monoclinic hafnium dioxide (space group P2<sub>1</sub>/c), Mn replacing Hf (MnHf), charge 0, spin 3/2, about C1 symmetry, nucleus: O with 1 Mn at 2.05 Å and 3 Hf at 2.16 to 2.27 Å, 2.05 Å from the atom with the most spin
functional: DD-PBE0 on HSE06 geometries
isotropic part of the ¹⁷O hyperfine tensor: -0.26 MHz
uniaxial hyperfine constant b of the oxygen-17 nucleus (A∥ = a + 2b): 1.96 MHz
¹⁷O quadrupolar coupling constant C<sub>Q</sub>: -2.76 MHz
N↑ − N↓ in the atom's Voronoi cell: -0.015 electrons